Simulation summary

cubic CuFeHf2 (110) (#225), 6.7 Å thick film by DFT-r2SCAN -> work function 4.13 eV
2H-Ag (10-11), 8.8 Å thick film by DFT-HSE06 -> work function 4.21 eV; vs measured: Ag (Fm-3m): work function = 4.7 eV (mean of literature values)